Calculated properties

At the HSEsol level, ordered InP0.5Sb0.5 [P-1] shows a density of states within about 0.4 eV of the Fermi energy of 0.254 states/eV per atom.